With r2SCAN+rVV10, we obtain for Rb4Ag2BiSb (Amm2) a principal EFG component V<sub>zz</sub> at the Ag site of -19.2 ×10²¹ V/m², an Ag-site field-gradient asymmetry parameter of 0.07, a principal EFG component V<sub>zz</sub> at the Bi site of -22.4 ×10²¹ V/m², a Bi-site field-gradient asymmetry parameter of 0.80, a Bi quadrupolar coupling magnitude of 228 MHz and a highest Bi NQR frequency of 36.0 MHz. With r2SCAN, we obtain for Na2Ti2Bi2O (I4/mmm) a principal EFG component V<sub>zz</sub> at the O site of -2.15 ×10²¹ V/m², an O-site field-gradient asymmetry parameter of 0.09, an O quadrupolar coupling magnitude of 1.33 MHz and a highest O NQR frequency of 0.398 MHz. With r2SCAN+rVV10, we obtain for RbNaPuS<sub>3</sub> (P2<sub>1</sub>/m) a principal EFG component V<sub>zz</sub> at the Rb site of -6.75 ×10²¹ V/m², a Rb-site field-gradient asymmetry parameter of 0.20, a Rb quadrupolar coupling magnitude of 21.8 MHz, a highest Rb NQR frequency of 11.0 MHz, a principal EFG component V<sub>zz</sub> at the Na site of 0.82 ×10²¹ V/m² and a Na-site field-gradient asymmetry parameter of 0.31. With r2SCAN, we obtain for La<sub>2</sub>NbPt<sub>3</sub>Si<sub>4</sub> (P-4m2) a principal EFG component V<sub>zz</sub> at the La site of 2.28 ×10²¹ V/m², a La-site field-gradient asymmetry parameter of 0.71, a La quadrupolar coupling magnitude of 11.4 MHz, a highest La NQR frequency of 2.31 MHz, a principal EFG component V<sub>zz</sub> at the Nb site of 1.29 ×10²¹ V/m² and a Nb-site field-gradient asymmetry parameter of 0.00. Calculations on CaGaAs (Cmcm) with r2SCAN yield a principal EFG component V<sub>zz</sub> at the Ca site of 0.92 ×10²¹ V/m², a Ca-site field-gradient asymmetry parameter of 0.33, a Ca quadrupolar coupling magnitude of 0.904 MHz, a highest Ca NQR frequency of 0.192 MHz, a principal EFG component V<sub>zz</sub> at the Ga site of 8.18 ×10²¹ V/m² and a Ga-site field-gradient asymmetry parameter of 0.89. Calculations on Ni7Pd (P-6m2) with r2SCAN yield a principal EFG component V<sub>zz</sub> at the Pd site of -0.86 ×10²¹ V/m², a Pd-site field-gradient asymmetry parameter of 0.00, a Pd quadrupolar coupling magnitude of 13.8 MHz and a highest Pd NQR frequency of 4.14 MHz. With r2SCAN+rVV10, we obtain for BiIn<sub>2</sub>Se<sub>4</sub>I (Pnma) a principal EFG component V<sub>zz</sub> at the Bi site of -21.8 ×10²¹ V/m², a Bi-site field-gradient asymmetry parameter of 0.13, a Bi quadrupolar coupling magnitude of 222 MHz, a highest Bi NQR frequency of 37.0 MHz, a principal EFG component V<sub>zz</sub> at the I site of 54.9 ×10²¹ V/m² and an I-site field-gradient asymmetry parameter of 0.27. Calculations on BaFe(AsO<sub>4</sub>)<sub>2</sub> (C2) with r2SCAN+U yield a principal EFG component V<sub>zz</sub> at the Ba site of 11.0 ×10²¹ V/m², a Ba-site field-gradient asymmetry parameter of 0.71, a Ba quadrupolar coupling magnitude of 62.8 MHz, a highest Ba NQR frequency of 34.0 MHz, a principal EFG component V<sub>zz</sub> at the Fe site of -5.32 ×10²¹ V/m² and a Fe-site field-gradient asymmetry parameter of 0.84. Calculations on Pd<sub>5</sub>Pt<sub>6</sub>Ga (Immm) with r2SCAN yield a principal EFG component V<sub>zz</sub> at the Ga site of -0.65 ×10²¹ V/m², a Ga-site field-gradient asymmetry parameter of 0.80, a Ga quadrupolar coupling magnitude of 2.70 MHz and a highest Ga NQR frequency of 1.48 MHz. With r2SCAN+rVV10, we obtain for BaSr<sub>2</sub>MgO (P4/mmm) a principal EFG component V<sub>zz</sub> at the Ba site of -7.14 ×10²¹ V/m², a Ba-site field-gradient asymmetry parameter of 0.00, a Ba quadrupolar coupling magnitude of 40.7 MHz, a highest Ba NQR frequency of 20.4 MHz, a principal EFG component V<sub>zz</sub> at the Sr site of -10.4 ×10²¹ V/m² and a Sr-site field-gradient asymmetry parameter of 0.10. Calculations on C<sub>6</sub>H<sub>2</sub>CdN<sub>2</sub>O<sub>4</sub> (P2<sub>1</sub>/c) with r2SCAN+rVV10 yield a principal EFG component V<sub>zz</sub> at the Cd site of 4.20 ×10²¹ V/m² and a Cd-site field-gradient asymmetry parameter of 0.72. Calculations on ZrPd<sub>5</sub>Au<sub>6</sub> (Immm) with r2SCAN yield a principal EFG component V<sub>zz</sub> at the Zr site of 2.05 ×10²¹ V/m², a Zr-site field-gradient asymmetry parameter of 0.72, a Zr quadrupolar coupling magnitude of 8.73 MHz and a highest Zr NQR frequency of 2.42 MHz. Calculations on YMg<sub>2</sub>Pd<sub>4</sub>In (R-3m) with r2SCAN yield a principal EFG component V<sub>zz</sub> at the Y site of 1.67 ×10²¹ V/m², an Y-site field-gradient asymmetry parameter of 0.00, a principal EFG component V<sub>zz</sub> at the Mg site of 0.19 ×10²¹ V/m², a Mg-site field-gradient asymmetry parameter of 0.00, a Mg quadrupolar coupling magnitude of 0.923 MHz and a highest Mg NQR frequency of 0.277 MHz. With r2SCAN, we obtain for Tl<sub>2</sub>SrCaF<sub>6</sub> (P2<sub>1</sub>/c) a principal EFG component V<sub>zz</sub> at the Tl site of -3.83 ×10²¹ V/m², a Tl-site field-gradient asymmetry parameter of 0.78, a principal EFG component V<sub>zz</sub> at the Sr site of -3.06 ×10²¹ V/m², a Sr-site field-gradient asymmetry parameter of 0.91, a Sr quadrupolar coupling magnitude of 22.5 MHz and a highest Sr NQR frequency of 3.49 MHz. With r2SCAN, we obtain for Hf<sub>3</sub>TiN (C2/m) a principal EFG component V<sub>zz</sub> at the Ti site of 4.29 ×10²¹ V/m², a Ti-site field-gradient asymmetry parameter of 0.77, a Ti quadrupolar coupling magnitude of 25.6 MHz, a highest Ti NQR frequency of 5.15 MHz, a principal EFG component V<sub>zz</sub> at the N site of -0.45 ×10²¹ V/m² and a N-site field-gradient asymmetry parameter of 0.38. With r2SCAN+rVV10, we obtain for Th<sub>4</sub>Si<sub>2</sub>AsSe (I4/mmm) a principal EFG component V<sub>zz</sub> at the Se site of -0.77 ×10²¹ V/m² and a Se-site field-gradient asymmetry parameter of 0.00.